DFT results

Within mBEEF, SrCa2Ir [Cmcm] is found to have a N(E) within ~0.2 eV of EF of 0.556 states/eV per atom.

The (010) surface of HgSn3SbP [P21/m] (7.9 Å film) was studied in r2SCAN (remark: doubtful: it includes the strain energy of another functional's geometry), where its surface energy per unit area equals 0.38 J/m².

Within r²SCAN+rVV10, a neutral Ga_i center in InCrGaF6 (indium chromium gallium fluoride) [C2, No. 5] (27-atom cell, from the pure elements) (remark: doubtful: it includes the strain energy of another functional's geometry) is found to have a defect formation enthalpy ΔHf of 1.14 eV.

A neutral V_O center in Mg2Ba2Sb2O [P63/mmc, No. 194] (42-atom cell) was studied in HSE06, where its theoretical ε(lowest unoccupied) − ε(highest occupied) equals 0.722 eV.

The (110) surface of Sc2InAlN4 (scandium indium aluminum nitride) [P4/mmm, No. 123] (4.4 Å film) was studied in PBEsol, where its conduction band minimum below the vacuum level equals 3.39 eV.

InNiF6 [R-3] was studied in PBEsol (remark: doubtful; without LO-TO splitting), where its highest phonon wavenumber at q = 0 (without LO–TO splitting) equals 572 cm^-1.

Ca3YAl8 intermetallic [P3m1, No. 156] was studied in r2SCAN, where its unit cell dimension a equals 5.643 Å and its unit-cell parameter c equals 9.087 Å.

A neutral V_Pt center (site 2 of 2) in Pt2Cu3Al4 intermetallic [P2/m, No. 10] (36-atom cell) was studied in LDA, where its N(E) within ~0.4 eV of EF equals 0.361 states/eV per atom.

Within LDA, a neutral V_Nb center in Ti2NbZn intermetallic [P4/mmm, No. 123] (32-atom cell) is found to have a N(E) within ~0.4 eV of EF of 1.141 states/eV per atom.

Within r²SCAN+rVV10, a Zr_Fe center in L12 FeNi3 [Pm-3m, No. 221] (1 in 8) is found to have a substitution energy E_sub of -0.31 eV.

A freestanding sheet of Pt3V2Se5Te5 [Cm, No. 8] (2 layers) was studied in HSE06+D3(BJ), where its net magnetization equals 0.14 μ_B/atom.

Within r²SCAN+D3(BJ), GaInSSe [P3m1, No. 156] is found to have an electron effective mass m* of 0.17 m0.

A neutral V_C center (site 3 of 3) in Ta2NbC3 (tantalum niobium carbide) [P-3m1, No. 164] (48-atom cell) was studied in r2SCAN, where its N(E) within ~0.4 eV of EF equals 0.326 states/eV per atom.

Fr5Br2I3 [C2/m, No. 12] was studied in r2SCAN, where its electron effective mass m* equals 0.34 m0.

The (110) surface of MgPdAu6 intermetallic [Fmmm, No. 69] (7.0 Å film) was studied in HSE06 (remark: doubtful: it includes the strain energy of another functional's geometry), where its surface energy per unit area equals 0.91 J/m².

La5PSe4 [I4/mmm, No. 139] was studied in r2SCAN, where its N(E) within ~0.2 eV of EF equals 0.491 states/eV per atom.

Within HSE06, W3Mo3Al2 [Pmm2] is found to have a N(E) within ~0.4 eV of EF of 0.352 states/eV per atom, a Hill-averaged shear modulus GH of 147.3 GPa, a VRH-averaged elastic modulus E of 372.1 GPa, a Poisson's ratio (Hill) of 0.263, an isotropic aggregate VP of 6.103 km/s and a transverse acoustic velocity vT in polycrystalline form of 3.462 km/s.

Cd substituting for Ag (next to 8 Ag and 4 Ga) in Ag6GaAl [P4/mmm] (1 in 24) was studied in r²SCAN+D3(BJ), where its N(E) within ~0.4 eV of EF equals 0.284 states/eV per atom.

CdCrO6I [P312, No. 149] was studied in PET-OMat-S (machine-learned potential) (remark: not the ground state), where its elastic tensor component C44 equals 30.71 GPa, its Poisson's ratio (Hill) equals 0.308, its isotropic aggregate VP equals 5.489 km/s, its transverse acoustic velocity vT in polycrystalline form equals 2.889 km/s and its Debye characteristic temperature from elastic data equals 411.9 K.

Within PBEsol, the (100) surface of Ti2Co intermetallic [I4/mcm, No. 140] (5.8 Å film) is found to have a surface energy per unit area of 2.43 J/m².

Zn3Be2SSe4(100) [I-4m2, No. 119] (3.8 Å film) was studied in r²SCAN+rVV10, where its valence band maximum below the vacuum level equals 5.73 eV.

A Co_Ni center in Rb2NiAs2 (rubidium nickel arsenide) [C2/c, No. 15] (1 in 6) was studied in r2SCAN, where its substitution energy E_sub equals 0.59 eV.

Within PBEsol, Sn substituting for As in Ag2AlAsS4 [P1] (1 in 4) (remark: doubtful: the moment doesn't fit the electron count, so bands are partly filled on this k-mesh) is found to have a total magnetic moment per cell of 0.882 μB and a highest spin moment of any atom of 0.138 μB.

Si substituting for Al (14-fold site) in FeAl2 [Fd-3m] (1 in 16) was studied in PBEsol (remark: doubtful: the cells may be in different spin or electronic states, so their differences needn't come from the stated change), where its N(E) within ~0.4 eV of EF equals 0.623 states/eV per atom and its total magnetic moment per cell equals 0.249 μB.